Q: What does r2SCAN, Reuss's bound at 300 K give for ZrTi3N4 [Cmmm]?
A: The Reuss bulk modulus KR at 300 K (r2SCAN) is 269.9 GPa.

Task: estimate the vdW-DF-cx result for As₃Te₂S [P-3m1, no. 164].
Answer: average volume per atom 24.1 A^3/atom

Q: What does phonons alone in r2SCAN, at 300 K give for Er₂CuS [Cmcm, no. 63]?
A: The r2SCAN electron mean free path at 300 K, including any spin-orbit correction is 6.2 nm and the electron-phonon resistivity ρe-ph at T = 300 K is 33.98 μΩ-cm.

Q: What does HSE06 give for FeV₂O₆ [C2/m, no. 12]?
A: The calculated electronic band gap is 2.10 eV.